Simulation summary

crystal & space group & case & theory & remark & result \\
\hline
Pb$_{3}$Sn$_{2}$S$_{3}$Te$_{2}$ & Cm, monoclinic & Se at the S position (next to 5 Pb and 1 Sn), 1 of 9 replaced & r²SCAN & - & unit cell dimension a 14.29 Å; lattice parameter b 4.338 Å; c lattice constant 11.04 Å; average bond length at the dopant site (6 nearest neighbors) 3.120 Å; per-atom volume change ΔV/V$_{0}$ 0.588 % \\
Cs$_{2}$AuH$_{5}$ (cesium gold hydride) & I4mm, tetragonal & (100) face, 6.2 Å thick & HSE & - & valence band maximum below the vacuum level 3.6 eV \\
Tl$_{2}$ZrBr$_{6}$ (thallium zirconium bromide) & C2/m, monoclinic & (110) face, 11.9 Å thick & HSE & doubtful: the cells may differ in a second way, such as a distortion that only some of them made, so their differences needn't come from the stated change & calculated smallest valence-to-conduction band gap at the same k-point 3.844 eV \\
intermetallic Hf$_{5}$RuRh$_{4}$ & - & (110)-cut slab, approximately 9 Å thick, with Ni on the outermost Rh sites & GGA-PBEsol & - & DOS near E$_{F}$ (about ±0.2 eV) 0.888 states/eV per atom \\
Pt6Cu5Sb & - & (001) film, about 12 Å thick (on the ordered crystal's own axes), with Au for the outermost Cu & r²SCAN & - & vacuum work function 5.5 eV \\
LaIrAs$_{2}$ (lanthanum iridium arsenide) & R$\bar{3}$m, rhombohedral & (11$\bar{2}$0) face, 6.1 Å thick & GGA-PBEsol & - & DOS near E$_{F}$ (about ±0.2 eV) 0.651 states/eV per atom \\
Mg$_{3}$RuPd$_{2}$In$_{2}$Ge & Amm2, orthorhombic & - & PET-OMat-S (machine-learned potential) & - & volume 18 Å³ per atom \\
Ni$_{6}$Ge$_{2}$Si(10$\bar{1}$0) surface & P$\bar{6}$2m, hexagonal & 11.1 Å thick & GGA-PBEsol & - & vacuum work function 4.9 eV \\